Formula, Case, Theory, Remark, Energy of reaction for ligand uptake [eV]
fluorinated rutile SnO2(110) (9.3 F/nm²), "reaction Sn(acac)2* + F* + Hacac(g) → Sn(acac)3* + HF(g) at a top Sn atom (originally bonded to 5 O and 1 F), lateral cell area of 1.29 nm²", r2SCAN+rVV10, not checked against measurements; a state may be metastable; crowded by its periodic images; sensitive to the slab's thickness, 0.85